{"formula": "(3 1 0) BeCaCdF4O4Se surface", "sg": "I-4m2", "xc": "r²SCAN", "γ_surf [J/m²]": 0.4}
{"formula": "(1 1 2) Cu3O8Ta2 surface", "sg": "P-1", "xc": "PBEsol", "γ_surf [J/m²]": 0.7}
{"formula": "(1 0 0) CaGaTbTe4 surface", "sg": "Pnma", "xc": "r2SCAN+rVV10", "γ_surf [J/m²]": 0.5}
{"formula": "(0 0 1) KPt2Y surface", "sg": "P4/mmm", "xc": "r²SCAN", "γ_surf [J/m²]": 0.5}
{"formula": "LiSc3Rh8Ga4", "sg": "Pm-3m", "case": "(110) surface", "xc": "r²SCAN", "γ_surf [J/m²]": 1.8}
{"formula": "(1 1 0) GeNa2Se3 surface", "sg": "Cmc2_1", "xc": "r2SCAN+rVV10", "γ_surf [J/m²]": 0.4}
{"formula": "(10-11) α-Co surface", "sg": "P6_3/mmc", "experiment": "Co (β (HCP), P63/mmc): mean surface energy 2.1 J/m²", "xc": "r²SCAN", "γ_surf [J/m²]": 2.5}
{"formula": "(0 0 1) B2C2Ca surface", "sg": "I4/mcm", "xc": "r²SCAN", "γ_surf [J/m²]": 1.4}
{"formula": "(1 1 3) F6N2O7S3 surface", "sg": "P1", "xc": "r2SCAN+rVV10", "γ_surf [J/m²]": 0.1}
{"formula": "(1 1 6) BaO4S surface", "sg": "I4_1/amd", "xc": "r²SCAN", "remark": "perhaps lowered by a distortion", "γ_surf [J/m²]": 0.5}
{"formula": "Zr2N2Te", "sg": "P-3m1", "case": "(0001) surface", "xc": "r²SCAN", "γ_surf [J/m²]": 0.7}
{"formula": "Y3Ni2RhSb3", "sg": "Imm2", "case": "(001) surface, no spin", "xc": "PBEsol", "γ_surf [J/m²]": 1.3}
{"formula": "Sc2C", "sg": "P-3m1", "case": "(0001) surface", "xc": "r²SCAN", "γ_surf [J/m²]": 1.0}
{"formula": "(1 1 0) Be2CuPt surface", "sg": "P2_1", "xc": "r²SCAN", "γ_surf [J/m²]": 1.7}
{"formula": "(01-12) O2Si surface", "sg": "R-3c", "experiment": "O2Si (phase not stated): mean surface energy 0.3 J/m²", "xc": "r²SCAN", "remark": "may be polar", "γ_surf [J/m²]": 1.7}
{"formula": "(3 1 1) InNdNi4 surface", "sg": "F-43m", "case": "no spin", "xc": "r²SCAN", "γ_surf [J/m²]": 1.5}